{"formula": "K(110) on a MgO(110) substrate", "xc": "r2SCAN+rVV10 with HSE06 band edges", "E_c − E_F at the interface [eV]": 2.57}
{"formula": "Ir on Ga2AsP(110)", "xc": "r2SCAN with HSE06 band edges", "remark": "this method failed a lab check: a barrier's change between two contacts on one III–V crystal; this method failed a lab check: a barrier's change between two nitrides or other such compounds on Si or Ge", "E_c − E_F at the interface [eV]": 1.19, "E_F − E_v at the interface [eV]": 0.61}